First-principles data

At the optB88-vdW level, the (100) surface plane of tetragonal PdLaSb₂ in P4/nmm, tetragonal (9.0-Å-thick slab) (remark: doubtful: it includes the strain energy of another functional's geometry) shows a surface energy of 0.92 J/m^2.